Calculated properties

HfIrSn, thin (110)-oriented layer, thickness ≈ 9 Å | HSE06 | computed bandgap energy: 0.0 eV
PdIn2 (space group I4/mcm, #140) | MACE-MPA-0 (machine-learned potential) | lowest optical-branch frequency at the BZ center (negative for an imaginary mode): 65.78 1/cm
Ga4AlP3As2(11-20) surface (space group R3m, #160), 7.8 Å thick | r2SCAN+SOC | ionization potential: 5.5 eV
PtPd4Se8 (space group R-3m, #166) | r2SCAN | a: 7.405 Å | cell parameter along the c axis: 18.13 Å
galena (PbS), Er replacing Pb, 1 in 16 | PBEsol | a: 5.888 Å | avg. dopant–NN distance (6 neighbors): 2.823 Å | change in cell volume per atom: -0.790 %
Hf4Mn (space group I4/m, #87) | HSE06 | near-Fermi-level density of states (DOS, window half-width ≈ 0.4 eV): 0.679 states/eV per atom
ScHfMo4 (space group F-43m, #216), neutral antisite Hf on the Sc sublattice (Hf(Sc)), 24-site supercell, all Δμ = 0 relative to the elemental phases | r2SCAN-L (remark: doubtful: it includes the strain energy of another functional's geometry) | E_f: -0.5 eV
Sr2SbAsO6 (space group C2/m, #12) | HSE06 (remark: doubtful: the cell and its end members may not have kept one structure) | energy relative to the composition-weighted average of SrSbO3 and SrAsO3 in their C2/m forms: -5.753 meV per atom